Computed values

crystal & symmetry & case & functional & result \\
\hline
monoclinic NdAgCl$_{4}$ & C2/c, monoclinic & - & r2SCAN+rVV10 & ΔH$_{f}$ -2.0 eV atom⁻¹ \\
monoclinic Cu(BF$_{4}$)F$_{2}$ & C2/m, monoclinic & double counting: following, kelvin: 600 & r2SCAN+DMFT at 600 K with no U on the anions & magnetic-ion contribution to the states at the poorer edge of the DMFT gap (0 if there is no gap or a wide band sets it) 0.00 % \\
Zr3GeO8 & I-42m & (110) surface & r²SCAN & surface energy per unit area 1.6 J/m² \\
monoclinic Sr$_{2}$LaTaO$_{6}$ & Pc, monoclinic & - & r²SCAN & D$_{calc}$ 6.55 g cm⁻³; energy relative to competing phases 1 meV per atom; atomization energy per atom 6.63 eV atom⁻¹ \\
orthorhombic Ba$_{3}$Mg$_{2}$Sn$_{3}$ & Cmcm, orthorhombic & - & r²SCAN & elastic shear modulus 20 GPa; Young modulus 50 GPa \\
cubic CsHgCl3 & Pm-3m & - & r2SCAN+rVV10 & elastic shear modulus 14 GPa; Young modulus 38 GPa \\
tetragonal Co$_{3}$NiSi$_{8}$ & P4/mmm, tetragonal & - & r²SCAN & mean atomic volume 12 Å³ per atom \\
La2PN & R-3m & - & HSE06 & mean atomic volume 23 Å³ per atom \\
orthorhombic Fe$_{3}$Co$_{5}$NiGaSi$_{2}$ & Pmn2$_{1}$, orthorhombic & - & r²SCAN & ΔH$_{f}$ -0.4 eV atom⁻¹ \\
Be3Ga2Hf3O12 & Ia-3d & - & HSE06 & calculated lowest direct bandgap 5.13 eV; calculated electronic band gap E$_{g}$ with SOC included 5.14 eV \\
(As4S5)(S8)3 & P1 & - & r2SCAN+D4 & calculated lowest direct bandgap 2.53 eV \\
triclinic CsMg$_{2}$RhSb$_{3}$O$_{11}$(OH) & P-1, triclinic & - & r²SCAN & D$_{calc}$ 5.49 g cm⁻³; energy relative to competing phases 7 meV per atom; atomization energy per atom 4.49 eV atom⁻¹ \\